Ta$_{4}$Ge$_{3}$Sn (Pm, no. 6) by DFT-PBEsol => density of states within about 0.2 eV of the Fermi level 0.546 states/eV per atom
Zr$_{4}$AgGa (I422, no. 97), -2.4% axial strain along [100] at fixed cross-section by DFT-r2SCAN => density of states within about 0.2 eV of the Fermi level 1.012 states/eV per atom, energy relative to the unstrained cell 6.012 meV/atom, uniaxial stress, positive in tension -3.921 GPa
HgInBiSe (R3m, no. 160) by DFT (LDA) => density of states within about 0.2 eV of the Fermi level 0.114 states/eV per atom
HfZr$_{2}$Se$_{3}$Te$_{3}$ (P3m1, no. 156) by MS-PBEl => density of states within about 0.2 eV of the Fermi level 0.205 states/eV per atom
Cu2In3 (P-3m1), on the lattice of Ni2In3 by DFT-r2SCAN => density of states within about 0.2 eV of the Fermi level 0.323 states/eV per atom
HfNbS$_{2}$Te$_{2}$ (P3m1, no. 156) by r²SCAN+rVV10 => density of states within about 0.2 eV of the Fermi level 0.571 states/eV per atom
La$_{4}$Cr$_{4}$SeS (C2/m, no. 12) by r²SCAN+rVV10 (remark: not the ground state; doubtful) => density of states within about 0.2 eV of the Fermi level 0.713 states/eV per atom
NbVAl$_{2}$ (I4/mmm, no. 139) by MS2 => density of states within about 0.2 eV of the Fermi level 0.587 states/eV per atom, mean Fermi velocity 4.657 10⁵ m/s
Hf$_{2}$InC (R$\bar{3}$m, no. 166) by DFT (LDA) => density of states within about 0.2 eV of the Fermi level 0.237 states/eV per atom, mean Fermi velocity 6.242 10⁵ m/s
Ag$_{3}$Te (Pm$\bar{3}$m, no. 221) by DFT-PBEsol => density of states within about 0.2 eV of the Fermi level 0.230 states/eV per atom, mean Fermi velocity 10.43 10⁵ m/s, Drude plasma energy (mean over directions) 6.296 eV, resistivity times mean free path, ρλ (mean over directions) 14.42 10⁻¹⁶ Ω m²
WMoPt2 (Pmmm) by DFT-r2SCAN => density of states within about 0.2 eV of the Fermi level 0.746 states/eV per atom, mean Fermi velocity 3.824 10⁵ m/s, shear modulus (Hill average) 153.3 GPa, Young's modulus (Hill average) 394.4 GPa, Poisson's ratio (Hill average) 0.286, longitudinal speed of sound in a polycrystal 5.302 km/s
NiCu2Pt (P4/mmm) by optB86b-vdW => density of states within about 0.2 eV of the Fermi level 1.297 states/eV per atom, mean Fermi velocity 2.615 10⁵ m/s
CdWN$_{2}$ (P6$_{3}$mc, no. 186) by DFT-r2SCAN => density of states within about 0.2 eV of the Fermi level 0.149 states/eV per atom
TaCu2Al (P4/mmm), on the lattice of TaRh2Al by DFT-HSE06 => density of states within about 0.2 eV of the Fermi level 0.395 states/eV per atom
ZnSnAs$_{2}$ (R3m, no. 160) by DFT-PBEsol => density of states within about 0.2 eV of the Fermi level 0.071 states/eV per atom, energy relative to the I-42d structure 33.08 meV/atom
AgInSn (Cm, no. 8) by DFT-PBEsol => density of states within about 0.2 eV of the Fermi level 0.394 states/eV per atom, mean Fermi velocity 11.04 10⁵ m/s, Drude plasma energy (mean over directions) 8.536 eV, resistivity times mean free path, ρλ (mean over directions) 9.057 10⁻¹⁶ Ω m²
CuIn$_{5}$ (P4/mmm, no. 123), same cell size and shape as AuIn$_{5}$ by DFT-HSE06 => density of states within about 0.2 eV of the Fermi level 0.388 states/eV per atom
LaCu$_{2}$Zn$_{2}$ (I4/mmm, no. 139), (110) in-plane biaxial strain of +3%, no out-of-plane cell relaxation by BEEF-vdW => density of states within about 0.2 eV of the Fermi level 0.700 states/eV per atom, energy relative to the unstrained cell 14.12 meV/atom, mean in-plane stress, positive in tension 3.696 GPa
W2GeP (P4mm) by r²SCAN+rVV10 => density of states within about 0.2 eV of the Fermi level 0.303 states/eV per atom, mean Fermi velocity 5.626 10⁵ m/s
MgYScIn (F$\bar{4}$3m, no. 216) by r²SCAN+rVV10 => density of states within about 0.2 eV of the Fermi level 0.704 states/eV per atom, mean Fermi velocity 3.017 10⁵ m/s
ZrMo$_{3}$Ge$_{2}$ (I4mm, no. 107) by DFT-PBEsol => density of states within about 0.2 eV of the Fermi level 0.711 states/eV per atom, Drude plasma energy (mean over directions) 2.926 eV, Drude plasma energy (in the basal plane) 3.011 eV, Drude plasma energy (along c) 2.749 eV, resistivity times mean free path, ρλ (mean over directions) 18.75 10⁻¹⁶ Ω m², resistivity times mean free path, ρλ (in the basal plane) 18.32 10⁻¹⁶ Ω m²
TaTiWMo (F$\bar{4}$3m, no. 216) by AM05 => density of states within about 0.2 eV of the Fermi level 1.154 states/eV per atom, mean Fermi velocity 5.278 10⁵ m/s
AgAl3 (Pmmn) by vdW-DF-C09 => density of states within about 0.2 eV of the Fermi level 0.286 states/eV per atom
WRu$_{3}$ (I4/mmm, no. 139) by SCAN+rVV10 => density of states within about 0.2 eV of the Fermi level 0.773 states/eV per atom, mean Fermi velocity 5.237 10⁵ m/s
ZnPbAs$_{2}$ (R3m, no. 160), same cell size and shape as ZnSnAs$_{2}$ by r²SCAN+rVV10 => density of states within about 0.2 eV of the Fermi level 0.096 states/eV per atom
NbCdGa$_{2}$ (P4/mmm, no. 123), same cell size and shape as HfCdGa$_{2}$ by DFT-PBEsol => density of states within about 0.2 eV of the Fermi level 0.678 states/eV per atom, mean Fermi velocity 4.185 10⁵ m/s
Cr$_{4}$N (Cmmm, no. 65), at a pressure of 2.5 GPa by DFT-PBEsol => density of states within about 0.2 eV of the Fermi level 1.044 states/eV per atom
SrAg$_{3}$Ga$_{2}$ (P6/mmm, no. 191) by MS1 => density of states within about 0.2 eV of the Fermi level 0.463 states/eV per atom
HfNb3Sn2 (Amm2) by DFT-PBEsol => density of states within about 0.2 eV of the Fermi level 0.676 states/eV per atom
Ta$_{4}$NbVC$_{3}$ (P3m1, no. 156) by DFT (LDA) (remark: doubtful: the k-mesh, or the interpolation on it, may be too coarse) => density of states within about 0.2 eV of the Fermi level 0.312 states/eV per atom
SrPdPt$_{2}$O$_{6}$ (Cmmm, no. 65), (100) in-plane biaxial strain of +4.5% by DFT-PBEsol => density of states within about 0.2 eV of the Fermi level 0.352 states/eV per atom, energy relative to the unstrained cell 40.52 meV/atom, mean in-plane stress, positive in tension 11.12 GPa
WMoGeSi$_{3}$ (Amm2, no. 38) by TM => density of states within about 0.2 eV of the Fermi level 0.092 states/eV per atom